DFT results

| Compound | Symmetry | Method | Electron mobility at 300 K (mean over directions) [cm²/(V s)] | Hole mobility at 300 K (mean over directions) [cm²/(V s)] |
|---|---|---|---|---|
| BaSrAuP | F-43m | PBEsol on HSE06 bands+SOC | 385.7 | 130.3 |